{"compound": "second intermediate on the aqueous pathway in which H2O2 keeps its O-O bond while breaking the Sc-O bond of the Sc(OH)F(H2O)-OSc(OH)2(H2O) cluster representing Sc2O3", "system": "3 further explicit waters, etchant at 1 mol/L, a path on which the metal first binds the new group; at this point: with the bond whole and a new group other than water on the metal", "method": "ωB97M-V/SMD//B3LYP-D4", "Sc-O Wiberg bond order (bond to the leaving group)": 0.47, "intrinsic atomic orbital charge on the central Sc [e]": 1.39, "intrinsic atomic orbital charge on the leaving O [e]": -0.82}
{"compound": "α-aluminium oxide", "space_group": "R-3c", "system": "La at the Al position (La_Al), lowest-energy structure taken separately for each charge", "method": "HSE06", "remark": "not checked against measurements", "lowest principal value of the elastic dipole (positive if it expands the crystal) (charge 0) [eV]": 18.1, "middle principal value of the elastic dipole (positive if it expands the crystal) (charge 0) [eV]": 34.9, "highest principal value of the elastic dipole (positive if it expands the crystal) (charge 0) [eV]": 34.9}
{"compound": "hexagonal tungsten monocarbide", "space_group": "P-6m2", "system": "WC prototype, isotropic in-plane tensile strain in (10-10), out-of-plane dimension relaxed", "method": "r²SCAN", "remark": "past the first instability in r2SCAN", "strain energy (at 12% biaxial strain) [meV/atom]": 650.7, "strain energy (at 14% biaxial strain) [meV/atom]": 837.4, "strain energy (at 16% biaxial strain) [meV/atom]": 1031.2, "strain energy (at 17% biaxial strain) [meV/atom]": 1128.3, "strain energy (at 18% biaxial strain) [meV/atom]": 1222.4}
{"compound": "bare Mo(110)", "system": "band of the umbrella of CH3 bonded to In and Mo (one mode per cell) at the reacting site after the step InMe3 → InMe2* + Me*, 1.1 nm² cell", "method": "r²SCAN+rVV10", "remark": "not checked against measurements; the product may have lower forms", "infrared intensity (per cell, field normal to the surface) [km/mol]": 0.1}
{"compound": "adsorbate-free W(110)", "system": "surface W atom (bonded to 10 W, and to C of the adsorbate; level with the adsorbate-free surface's top heavy atom; one of 2 alike) beside the adsorbed product of the step AlMe2* → AlMe* + Me* (earlier: AlMe3 monomer dissociates at its bond to Me), 0.88 nm⁻² coverage", "method": "RPBE ΔSCF on r²SCAN+rVV10 geometries", "remark": "its lab check passed, but had no case like this; the product may have lower forms", "core-level W 4f7/2 binding energy (from the Fermi level, calibrated to one measured line) [eV]": 31.19, "core-level W 4f7/2 binding-energy shift (relative to the substrate's own line) [eV]": -0.20}
{"compound": "bare (-111) surface of monoclinic ZrO2", "system": "ligand transfer O* + SiF4 → O-SiF3* + F*, which hands F to a top Zr atom (originally bonded to 6 O), surface unit cell of 1.33 nm²", "method": "r²SCAN+rVV10", "remark": "not checked against measurements; a higher saddle may lie on the way; the saddle covers only a later part of the step", "activation barrier (from the adsorbed state) [eV]": 0.13, "transition-state energy (relative to the separated reactants) [eV]": -1.87}
{"compound": "orthorhombic nickel monosilicide", "space_group": "Pnma", "system": "Zn randomly substituted for Si, 3.1 defects per 100 lattice sites, i.e. 6% of the Si sublattice", "method": "GGA-PBEsol", "density [g/cm³]": 6.24, "volume change from the perfect crystal with as many sites (uncertain by 0.5 points or more) [%]": 0.2}
{"compound": "the reaction Rh(cod)(Cp)* → Rh(Cp)* + cod* on Rh(111) precovered with 7.6 O per nm²", "system": "1.57 nm² cell, cod: 1,5-cyclooctadiene", "method": "RPBE//rev-vdW-DF2", "remark": "the layer has a lower arrangement that the search missed; the saddle has no imaginary mode on a rigid slab; the search may have missed a lower arrangement of the layer; DFT didn't follow the whole path", "energy of the transition state relative to the gas-phase reactant [eV]": 2.65}